Simulation summary

* Ti₂MnIn intermetallic [No. 123], (110)-oriented surface, 6.4 Å thick: WC vacuum work function 4.15 eV
* CoPd2 [I4/mmm], (001) surface, 11.1 Å film: HSE06 hybrid DFT calculated energy band gap 0.00 eV
* CdI2-type SiS₂, Mn on the Si site, 1 of 9 replaced: PBEsol+SOC calculated widest DOS gap near the Fermi level E_F 0.640 eV, calculated HOMO-LUMO gap 0.640 eV
* La2Au4Ga3Si [P-4m2], neutral Si-on-Ga antisite (4-fold site), 30-atom cell: r2SCAN meta-GGA mean outward relaxation of the nearest neighbours around the defect -0.062 Å, largest displacement magnitude among host-lattice atoms 0.068 Å